BaAl2Se2S2 (C2) / a fit to the RPA's screening (on r2SCAN's bands) / inverse range of the screening: 1.19 Å⁻¹
LuAcO3 (Imma) / LDA / density: 10.21 g/cm³